{"compound": "monoclinic Ba₂ErCl₇", "space_group": "P2₁/c", "system": "(010) face, top layer Cl, then Ba, from the bulk band edges", "method": "HSE06", "remark": "4f levels left out", "ionization energy [eV]": 7.79}
{"compound": "AgAuP3", "space_group": "C2/m", "system": "(010) surface, ending in half a plane of Ag over 2 P, from the bulk band edges", "method": "HSE06", "ionization energy [eV]": 3.70}
{"compound": "tetragonal MgCdGe₂P₄", "space_group": "I4̄", "system": "(001) face, top layer a half-occupied layer of CdGe, then 2 P, from the bulk band edges", "method": "HSE06", "ionization energy [eV]": 5.07}
{"compound": "orthorhombic BaZrO₃", "space_group": "Imma", "system": "(101) face, top layer ZrO₂, then BaO, from the bulk band edges", "method": "r²SCAN", "ionization energy [eV]": 5.69}
{"compound": "GeAsP", "space_group": "P21", "system": "(001) surface, ending in As over P, from the bulk band edges", "method": "r2SCAN+rVV10", "ionization energy [eV]": 5.46}
{"compound": "monoclinic TeSeO₄", "space_group": "Cc", "system": "(150) face, top layer Se, then O, from the bulk band edges", "method": "HSE06", "ionization energy [eV]": 7.41}
{"compound": "monoclinic Ba₁₂FeSi₃S₂₀", "space_group": "Pm", "system": "(010) face, top layer 2 Ba, then S, from the bulk band edges", "method": "r2SCAN+rVV10", "ionization energy [eV]": 3.47}
{"compound": "hexagonal Eu(ClO₄)₃", "space_group": "P6₃/m", "system": "(112̄0) face, top layer O, then 2 O, a half-occupied layer of Cl₂O₂, 2 O, Cl, 2 O and Cl, from the bulk band edges", "method": "r²SCAN", "ionization energy [eV]": 8.90}
{"compound": "monoclinic C₆H₈ClCuN₂", "space_group": "C2/c", "system": "(100) face, top layer H₂Cl, then 2 C, from the bulk band edges", "method": "HSE06", "ionization energy [eV]": 6.25}
{"compound": "cubic Y₂MnSe₄", "space_group": "Fd3̄m", "system": "(110) face, top layer a half-occupied layer of YSe₂, then YMnSe₂, from the bulk band edges", "method": "HSE06", "ionization energy [eV]": 6.68}
{"compound": "rhombohedral PtS₂", "space_group": "R3̄m", "system": "(0001) face, top layer S, then Pt, from the bulk band edges", "method": "r2SCAN+rVV10", "ionization energy [eV]": 6.39}
{"compound": "wurtzite ZnO", "space_group": "P6₃mc", "system": "(112̄0) face, top layer ZnO, then ZnO, from the bulk band edges", "method": "HSE06", "ionization energy [eV]": 7.02, "experiment": "ZnO (P63mc): ionisation energy 7.82 eV (photoemission threshold)"}
{"compound": "O3-type NaFeO₂", "system": "(101̄7) face, top layer a half-occupied layer of Na, then O, from the bulk band edges", "method": "r2SCAN+U", "ionization energy [eV]": 4.04}
{"compound": "Cu2MgSiTe3S", "space_group": "Cm", "system": "(001) surface, ending in half a plane of Cu over Te, from the bulk band edges", "method": "r2SCAN+rVV10", "ionization energy [eV]": 4.74}
{"compound": "K5AuP2", "space_group": "P63/mmc", "system": "(10-11) surface, ending in K over K, K and KP, from the bulk band edges", "method": "r2SCAN+rVV10", "ionization energy [eV]": 1.99}
{"compound": "orthorhombic SrSi₆N₈", "space_group": "Imm2", "system": "(110) face, top layer a half-occupied layer of Sr, then N, from the bulk band edges", "method": "r²SCAN", "ionization energy [eV]": 4.65}